Simulation summary

formula  space group  case  method  remark  result
Pd₈Pt₃Mg₂  P1̄, No. 2  (010)-oriented surface, t_film = 5.9 Å  HSE06  -  DOS near EF (about ±0.2 eV) 0.784 states/eV per atom
NbTi₄Zr₂N₇  Immm, No. 71  manganese substitutional on titanium (site 1 of 2), doped with 25% manganese  r2SCAN  -  DOS near EF (about ±0.4 eV) 0.374 states/eV per atom; spin polarization P close to the Fermi level 1.73 %; net μ_spin per cell 4.209 μB; maximum local spin moment 3.964 μB
Mg₃SSe₂  Cc, No. 9  (010)-oriented surface, t_film = 18.6 Å  N12-SX  -  conduction band minimum below the vacuum level 2.6 eV
Hf3ZrN  Pm-3m  -  optB88-vdW  -  DOS near EF (about ±0.4 eV) 0.826 states/eV per atom
UOS  P4/nmm, No. 129  (100)-oriented surface, t_film = 3.7 Å  HSE06  -  ionisation energy 5.8 eV
Mo₄S₂SeTe₅  P3m1, No. 156  neutral vacant molybdenum site (site 3 of 4), 36-site supercell  vdW-DF2  -  calculated energy gap between occupied and unoccupied states 0.000 eV
ZnHgO₂  R3̄m, No. 166  (112̄0)-oriented surface, t_film = 9.6 Å  HSE06  -  ionisation energy 6.4 eV
Mo₄Ta  I4/mmm, No. 139  neutral molybdenum on the tantalum site, supercell of 25 atoms, under tantalum-rich conditions  SOGGA  doubtful: it includes the strain energy of another functional's geometry  formation energy 0.8 eV
HgAg₂I₄  I4̄2m, No. 121  (101)-oriented surface, t_film = 17.0 Å  GAM  -  ionisation energy 5.9 eV
Ti₃C₂Si MAX phase  -  barium substitutional on titanium (6-fold site), 1 out of 24  r2SCAN  -  DOS near EF (about ±0.4 eV) 0.327 states/eV per atom
Al₅In₃N₈  Cm, No. 8  lead substitutional on aluminum (site 4 of 5), 1 out of 10  RS-DDH  doubtful  net μ_spin per cell 0.500 μB; maximum local spin moment 0.136 μB
MoTa₃  P2₁/m, No. 11  (100)-oriented surface, t_film = 10.6 Å  PBEsol  -  WF 4.0 eV
InIr₄Ca₂Ge₃  C222, No. 21  -  BLYP  -  DOS near EF (about ±0.4 eV) 0.429 states/eV per atom
Cr₂MnTeO₈  Cmmm, No. 65  (010)-oriented surface, t_film = 9.6 Å  r2SCAN+rVV10  not the ground state  DOS near EF (about ±0.2 eV) 0.170 states/eV per atom; spin polarization P close to the Fermi level 100 %; maximum local spin moment 3.125 μB
Al₂MgGeN₄  Pm, No. 6  arsenic substitutional on nitrogen (next to 1 Al, 1 Ge and 2 Mg), 1 out of 16  TASK  -  calculated widest band gap in the vicinity of the Fermi level 1.814 eV; calculated energy gap between occupied and unoccupied states 1.814 eV
Cu₁₃Au₃  Amm2, No. 38  platinum substitutional on gold (next to 2 Au and 10 Cu), 1 out of 6  r2SCAN  -  DOS near EF (about ±0.4 eV) 0.285 states/eV per atom
In₃Pt₂  P3̄m1, No. 164  gold substitutional on platinum, 1 out of 18  r2SCAN  -  DOS near EF (about ±0.4 eV) 0.213 states/eV per atom
SrCaZrPbO6  R3  -  PBEsol  doubtful  direction-averaged hole mass mh (harmonic mean) 2.140 m₀
Mg3Au2In3Ge  Cm  -  PBEsol  -  V/N 21 Å3/atom
AlGa₃P₃Sb  P3m1, No. 156  -  r2SCAN+rVV10  -  calculated energy gap between occupied and unoccupied states 0.000 eV
CoFeB  Ima2, No. 46  -  MACE-MPA-0 (machine-learned potential)  -  V/N 9 Å3/atom
Cu3Au-type Ir₃Ti  -  -  OFR2  -  enthalpy of formation -0.8 eV atom⁻¹
In₃CuSr  I4mm, No. 107  -  MACE-MPA-0 (machine-learned potential)  -  V/N 26 Å3/atom
Ga₃Pd₂Mg₂  C2/m, No. 12  -  r2SCAN  -  DOS near EF (about ±0.2 eV) 0.252 states/eV per atom
InCu₃  P6₃/mmc, No. 194  (0001)-oriented surface, t_film = 4.3 Å  r2SCAN  -  WF 4.5 eV
BaAuNiF6  C2  -  MVS  -  maximum local spin moment 1.772 μB
NbTa₃O₈F₄  Pmm2, No. 25  -  HSE06  -  enthalpy of formation -3.1 eV atom⁻¹
Sn₃TaS₇Se  P3m1, No. 156  niobium substitutional on tantalum, 1 out of 4  r2SCAN+D3(BJ)  -  energy of substitution -0.1 eV
cubic Y2O3  Ia-3  Ba substituting for Y (site 1 of 2), 1 in 16  vdW-DF-cx  doubtful: it includes the strain energy of another functional's geometry  energy of substitution 5.1 eV
MgCa₃O₄  Pmmm, No. 47  zinc substitutional on magnesium, 1 out of 4  LDA  -  calculated widest band gap in the vicinity of the Fermi level 3.515 eV; calculated energy gap between occupied and unoccupied states 3.515 eV
Pb₅Mg₂S₅Se₂  Cm, No. 8  -  r2SCAN+rVV10  -  calculated widest band gap in the vicinity of the Fermi level 0.355 eV; calculated energy gap between occupied and unoccupied states 0.355 eV
Pd₈Ca₃Ba  P3m1, No. 156  lanthanum substitutional on calcium (next to 4 Ca and 12 Pd), 1 out of 9  r2SCAN+SOC  -  DOS near EF (about ±0.4 eV) 0.356 states/eV per atom